Calculated properties

RhCuTe4 (P2/m), +1.6% uniaxial strain along [100]; DFT (PBEsol); lowest zone-center optical phonon frequency (negative if imaginary): 65.57 cm⁻¹
Cu5Ag3 (Amm2); DFT (r2SCAN); heat of formation: 0.13 eV atom⁻¹
CuAlSi2O6 (R32); HSEsol; calculated smallest direct gap: 3.227 eV
hafnon (hafnium orthosilicate); vdW-DF-cx; lowest zone-center optical phonon frequency (negative if imaginary): 114.5 cm⁻¹
Cs2Rb2BeAs2 (R-3m); BEEF-vdW; second-order elastic constant C33: 26.44 GPa; second-order elastic constant C44: 3.14 GPa; largest normal-mode wavenumber at the simulation cell's Brillouin-zone center: 738.8 cm⁻¹; Poisson's ratio from the Hill-averaged bulk and shear moduli: 0.320; longitudinal sound velocity vl (polycrystalline): 2.422 km/s; shear sound speed (polycrystalline): 1.246 km/s
TlMgGaCl6 (P312); hybrid DFT (HSE06) (remark: doubtful); CBM effective mass: 1.16 m₀
Co3NiAl4 (Im-3m); DFT (r2SCAN); mean atomic volume: 11.5 Å³/atom
AuIn2 (Fm-3m), +1% biaxial strain in the (110) plane, other dimensions held; r2SCAN+SOC; D(E) averaged from about 0.2 eV below to about 0.2 eV above EF: 0.338 states/eV per atom; avg. Fermi velocity vF: 11.38 10⁵ m/s; total energy per atom referenced to zero strain: 1.904 meV per atom; average in-plane stress (σxx + σyy)/2 (tensile > 0): 1.447 GPa
Al4Se3S (Cm); r2SCAN+D4; hole effective mass mh* harmonically averaged over directions: 0.580 m₀
Sc2Se3 (scandium sesquiselenide) (Immm); DFT (r2SCAN); calculated smallest direct gap: 1.588 eV; vs expt.: Sc2Se3 (Fddd): band gap = 2.13 eV
Y2AlInO6 (P21/c); DFT (PBEsol); lowest zone-center optical phonon frequency (negative if imaginary): 94.22 cm⁻¹; direction-averaged optical dielectric constant: 4.396; directionally averaged long-wavelength refractive index: 2.097
TlSe-type InGaTe2, P = 2 GPa; DFT (PBEsol) (remark: without LO-TO splitting); highest phonon wavenumber at q = 0 (without LO–TO splitting): 220 cm⁻¹